TiAu4 (I4/m), +3% [110] uniaxial strain by EAM (force field) -> energy relative to the unstrained structure 2.468 meV/atom, uniaxial stress (tension positive) 1.465 GPa
SrFe2Se6 (P-31m), under 0.5 GPa pressure by PBEsol -> calculated band-gap energy 0.00 eV